Computed values

- bare W(110) slab, reaction Hf(NO3)4 → HfN4O12* (with its ring open) at a full inhibitor layer of acetylacetone (enol) (bound by Hacac → C5H7O2* + ½ H2; 2.7 per nm²), less one molecule per cell,, 1.48 nm² cell, gas at 10 Pa: transition-state theory on r2SCAN+rVV10 (remark: not checked against measurements; an upper limit; with estimated vibrations) log10 of the reaction probability per collision (250 °C) 0.0